Computed values

Task: estimate the revTPSS result for PdGe (P213) (remark: doubtful: it includes the strain energy of another functional's geometry).
Answer: E_form -0.5 eV per atom

Q: What does PBE give for Au3KS2 (C2/m)?
A: The E_form is -0.3 eV per atom.